First-principles data

Calculations on HgZn3Se4 (space group Pmn21) with r2SCAN+rVV10 yield a κL along the highest-κ direction at 300 K (r2SCAN, BTE) of 2.83 W/(m·K).
Calculations on the (301) tetragonal FeNi8 surface (space group I4/mmm) with r²SCAN yield a work function of 4.94 eV.